Calculated properties

* Ag₂Pd₃O₉ (Cmmm, #65): r2SCAN (remark: the magnetic order is undecided) total magnetic moment per atom 0.05 Bohr magnetons per atom
* TaAu₂ (Cmcm, #63), (001) slab: r2SCAN+rVV10 work function φ 4.99 eV